DFT results

LDA gives the (100) surface of BiGaO3 (Pnma) (8.4 Å film) (remark: doubtful: it includes the strain energy of another functional's geometry) a surface energy σ of 1.21 J/m^2.